Ca2CrO4 (Pbca), (010) surface; r2SCAN+U; γ_surf 0.94 J m⁻²
CsAsSe₃ (P2₁); r2SCAN; bulk elastic modulus 14 GPa
FeB-type YCu, (301)-oriented surface; r2SCAN; γ_surf 1.26 J m⁻²
CeMgGa₃ (I4̄m2); r2SCAN+rVV10 (remark: the magnetic order is undecided); maximum atomic magnetic moment μ_max 0.98 Bohr magnetons; magnetization 0.00 T; absolute DOS spin polarization at E_F 0.00 %; energetic preference for ferromagnetism over the lowest-lying alternative ordering -2 meV per magnetic atom
Ba₃ZnO₄ (R3̄c); HSE06; calculated smallest valence-to-conduction band separation at the same k-point 3.54 eV; calculated band gap including spin-orbit coupling 3.45 eV
RbCaVO₄ (P2₁/m); r2SCAN; formation energy -2.82 eV per atom
V₂O₅ (Pnma), magnesium interstitial defect; the study of a defect in HSE06 (with r2SCAN+rVV10's lattice and size correction); HSE06-calculated depth ΔE of the deepest defect level from the closer of E_c and E_v 1.21 eV
Ca₃Ni₂O₇ (Cmc2₁); r2SCAN+U; volume 10.9 A^3/atom
Hf3Te2 (I4/mmm); r2SCAN+D4; net magnetic moment μ 0.00 Bohr magnetons per atom
Sr₂AlSbO₆ (Fm3̄m), (311)-oriented surface; r2SCAN; γ_surf 1.50 J m⁻²
CaZnBi₂ (P4/nmm); r2SCAN+rVV10; volume 27.1 A^3/atom
AgC₆O₂N₂H₅S (P2₁/c); DD-RSH-CAM with spin-orbit coupling; calculated DD-RSH-CAM direct–fundamental gap difference E_g,dir − E_g 0.09 eV
ilmenite-type ZnTiO3 (R-3), interstitial N; r2SCAN, against HSE06's band edges; position of the defect's donor level below E_CBM 2.75 eV; defect acceptor level above the valence band edge 2.41 eV; deepest defect level measured from the nearest band edge 2.36 eV
Cu₂HgSnTe₂Se₂ (C2), (100)-oriented surface; r2SCAN+rVV10; γ_surf 0.40 J m⁻²
Zr₂Ni₃Si (P6₃/mmc); PBEsol; shear modulus of elasticity 90 GPa; E 233 GPa
Sc₃Sb₂Se (Immm), (103)-oriented surface; r2SCAN+rVV10; γ_surf 0.69 J m⁻²
Ti₂TaSi₂ (P4/mbm); r2SCAN; bulk elastic modulus 175 GPa
La₂CoSb₄ (P4̄m2); r2SCAN; maximum atomic magnetic moment μ_max 1.67 Bohr magnetons; magnetization 0.00 T; absolute DOS spin polarization at E_F 0.00 %; energetic preference for ferromagnetism over the lowest-lying alternative ordering -34 meV per magnetic atom
SrZr₅O₁₁ (P2₁/c); r2SCAN; net magnetic moment μ 0.00 Bohr magnetons per atom
Mg2CdSe3 (Cc); HSE06; calculated band gap 2.89 eV
Nb (Pm3̄n), (210)-oriented surface; r2SCAN; γ_surf 2.14 J m⁻² [expt.: Nb (Im-3m): mean surface energy = 2.1 J/m² (high temperature, printed temperature unit doubtful)]
Ba₃Al₂P₄ (C2/c), hydrogen interstitial defect; r2SCAN+rVV10, against HSE06's band edges; deepest defect level measured from the nearest band edge 0.80 eV; position of the defect's donor level below E_CBM 0.96 eV; defect acceptor level above the valence band edge 0.80 eV; H⁺ interstitial formation energy at the valence band edge 0.21 eV
Na₂MgBr₄ (Pbam), (010)-oriented surface; r2SCAN+rVV10; γ_surf 0.29 J m⁻²
YTaC₂ (Pnma); r2SCAN; formation energy -0.60 eV per atom
MgMnTe₂ (Pna2₁); r2SCAN+rVV10; bulk elastic modulus 40 GPa
Hf2Sb3Te (Cm), (010) surface; r2SCAN (remark: on (010), next to Hf); r²SCAN co-adsorption energy of adjacent CO₂ fragments -3.88 eV
DyPdCu4 (F-43m), (210) surface; r2SCAN; γ_surf 1.70 J m⁻²
half-Heusler MnIrSb; r2SCAN; formation energy -0.39 eV per atom
cubic K₂Sn₂O₃; r2SCAN; net magnetic moment μ 0.00 Bohr magnetons per atom
Pb₇MnSn₈Te₁₆ (Cm); r2SCAN; ρ 7.00 g cm⁻³; decomposition energy (negative if stable) 17 meV per atom; cohesive energy (E_coh) 3.04 eV per atom
Ba₂MgBr₆ (P2₁/c), (103̄)-oriented surface; r2SCAN+rVV10; γ_surf 0.34 J m⁻²
ZrGe₂O₆ (P3̄1m); r2SCAN; volume 10.5 A^3/atom